formula & space group & system & functional & remark & hole effective mass (harmonic mean over directions) [m_e] \\
\hline
CsRbCl2 & P4/mmm & +2% biaxial strain in the (001) plane & RPBE & doubtful & 1.832 \\